Simulation summary

orthorhombic Hg2TeO5 in No. 33
functional: AMSET (on r2SCAN's bands)
photodiode electron mobility μ_n: 26.5 cm² V⁻¹ s⁻¹
hole mobility in the photodiode: 0.5 cm² V⁻¹ s⁻¹